First-principles data

GGA-PBEsol run on Cd3MgS6Zn2 (P3m1) finished: average volume per atom = 22.5 Å3/atom
r²SCAN run on Al3As2Sb (P3m1) finished: enthalpy of formation = -0.47 eV/atom
vdW-DF-cx run on ClCsFRb (P4mm) finished: electron effective mass = 0.45 m_e
CHGNet 0.3.0 (machine-learned potential) run on GaAlN2 (P3m1), +3% uniaxial strain along [0001], other dimensions held finished: strain energy per atom = 9.386 meV per atom, uniaxial tensile stress (negative in compression) = 8.499 GPa